DFT results

TaMoN2 in P3m1, C substituting for N (site 2 of 4), 1 in 16 | PBEsol | density of states N(E) averaged over approximately EF ± 0.4 eV 0.291 states/eV per atom
2H-SiC in P63mc, hexagonal, (10-10) surface, 5.3-Å-thick slab passivated with hydrogen | PBEsol | electron affinity (EA) 1.70 eV
RuPdSi2 in P21, monoclinic | PET-OMAD-S (machine-learned potential) | average volume per atom 13.1 Å³ per atom
Li4Cd2SiGeO8 in Pm, monoclinic, neutral vacancy on the oxygen sublattice (site 4 of 6), 32 atoms per supercell | PBEsol | mean outward relaxation of the nearest neighbours around the defect 0.091 Å | maximum atomic displacement in the host lattice 0.357 Å
PbSnSTe in R3m | PBE | lowest zone-centre optic mode frequency (negative when imaginary) 30.12 cm⁻¹
Pb2ZrTiO6 in I4mm, tetragonal | r2SCAN (remark: doubtful: the cell and its end members may not have kept one structure) | excess enthalpy over a mechanical mixture of P4mm PbTiO3 and P4mm PbZrO3 7.323 meV per atom
BiSbTe2Se, sheet | PBE | enthalpy of mixing from the two-dimensional end members Bi2Te2Se and Sb2Te2Se of the same structure type 1.297 meV per atom
Al2CO in P-6m2, hexagonal, (11-20) surface, slab thickness = 3.4 Å | LDA | E_vac − E_VBM 5.72 eV
ZrSiC2 in P3m1, P substituting for C (site 6 of 6), 1 in 18 | PBEsol | unit-cell parameter a 3.330 Å | lattice parameter c 16.88 Å | average distance from the dopant site to its 3 nearest neighbors 2.325 Å | volume change per atom 2.732 %
Nb4CN3 in Cm, monoclinic | PBE | unit-cell parameter a 7.721 Å | unit-cell edge length b 2.986 Å | lattice parameter c 7.724 Å
TiCoCu2 in Pmmm, orthorhombic, (110) surface, slab thickness = 4.3 Å | PBE (remark: doubtful) | density of states N(E) averaged over approximately EF ± 0.2 eV 1.079 states/eV per atom | electron spin polarization in an energy window around EF -38.04 % | largest on-site spin moment 1.146 μB
LaLuAl2O6 in I-42m | r2SCAN | electron effective mass 0.70 mₑ
Mo, slab model of the (111) surface, thickness ~8 Å, W replacing the outermost Mo atoms | PBEsol | vacuum work function 4.28 eV
Al4P2AsSb in R3m, rhombohedral, germanium incorporated on the antimony sublattice, 1 of 4 replaced | PBE | energy of substitution 0.17 eV
hexagonal GaTe, two-dimensional crystal, 2 ML | r2SCAN | E_vac − E_VBM 5.14 eV [experiment: GaTe (C2/m): ionisation energy 4.95 eV]
HgZnF4 in Cmmm, orthorhombic, (100) surface, slab thickness = 14.0 Å | PBEsol+D3(BJ) | electron affinity (EA) 6.03 eV
Cu2WP2Cl2 in Fmm2 | PBE0 | computed Eg (direct) 2.317 eV
SnBiSbS4, two-dimensional crystal | LDA (remark: doubtful) | electron affinity (EA) 5.48 eV
ZrSnSe3Te in P3m1, trigonal | rev-vdW-DF2 | density of states N(E) averaged over approximately EF ± 0.4 eV 0.181 states/eV per atom
Pt2S2SeTe in P3m1, trigonal, neutral native platinum interstitial, 24 atoms per supercell | r²SCAN+rVV10 | density of states N(E) averaged over approximately EF ± 0.4 eV 0.298 states/eV per atom
zinc-blende CdSe, (110) surface, slab thickness = 10.7 Å | HSE06 | computed Eg (direct) 2.189 eV [experiment: bulk CdSe (zincblende, F-43m): band gap 1.7 eV (300 K)]
Be2PI in R3m, rhombohedral, two-dimensional crystal, 2 ML | LDA (remark: doubtful) | E_vac − E_VBM 5.37 eV
Sb4SeTe5 in C2/m, monoclinic, two-dimensional crystal, 1L | PBEsol+D3 | computed Eg (direct) 0.846 eV
PbSnSe2 in R-3m, (11-20) surface, 6.5 Å film | PBE | vacuum work function 4.19 eV
In2GaAl2Sb5 in R3m, rhombohedral, (11-20) surface, slab thickness = 6.8 Å | PBE | mean nearest-neighbour (NN) spacing 2.741 Å | vertical distance between the film's topmost and bottommost nuclei 5.309 Å | closest atom–atom distance 2.670 Å
ZrTiO4 in Pmma, orthorhombic, (100) surface, slab thickness = 5.8 Å | PBEsol | electron affinity (EA) 4.28 eV
wurtzite AlAs, tin incorporated on the aluminum sublattice, 1 of 24 replaced | LDA (remark: doubtful: it includes the strain energy of another functional's geometry) | energy of substitution 1.72 eV
Mo2CrN3 in R32, rhombohedral | MS2 | computed bandgap energy 0.00 eV
Ba4Ti3SnO12 in R3m, rhombohedral | PBEsol (remark: doubtful: it includes the strain energy of another functional's geometry) | excess enthalpy over a mechanical mixture of R3m BaTiO3 and R3m BaSnO3 -3.916 meV per atom
8H-ZnS, phosphorus incorporated on the sulfur sublattice (site 4 of 4), 4.17% P substitution | r2SCAN | unit-cell parameter a 3.802 Å | lattice parameter c 25.00 Å | average distance from the dopant site to its 4 nearest neighbors 2.308 Å | volume change per atom 0.045 %
Hf2TiSiO8 in Imm2, orthorhombic | SevenNet-l3i5 (machine-learned potential) | enthalpy of formation -3.09 eV per atom
SrCaBr3Cl in R3m | PBE (remark: doubtful: the cell and its end members may not have kept one structure) | excess enthalpy over a mechanical mixture of R-3m SrCaCl4 and R-3m SrCaBr4 12.60 meV per atom